DFT results

[DFT-r2SCAN] ZrTiSi2 [Pmn21], -4.5% [010] uniaxial strain: longest distance from Ti to its first shell of neighbours = 2.754 Å, mean transverse strain = 1.285 %
[PET-OMat-S (machine-learned potential)] GeSi7 [Amm2], lattice fixed to that of SnSi7: lowest optical phonon at the zone centre (negative if imaginary) = 97.42 cm⁻¹
[GFN1-xTB (tight binding)] In4GaAlN6 [Cm], -1% [001] uniaxial strain: energy relative to the unstrained cell = 0.348 meV/atom, uniaxial stress, positive in tension = -0.724 GPa
[DFT-r2SCAN] Hf3Zr5N8 [P-6m2], P-6m2 ordering, 12% unlike pairs: density of states within about 0.4 eV of the Fermi level = 0.247 states/eV per atom, energy relative to the P3m1 order = 0.896 meV/atom